Simulation summary

Calculations on MoCr2Si6 in C222 with HSE06 yield a calculated lowest direct bandgap of 1.201 eV.

Calculations on Ga4TeSe3 in P3m1 (uniaxial strain ∥ [1-100]: -1.5%) with HSE06@PBE yield a calculated lowest direct bandgap of 1.129 eV.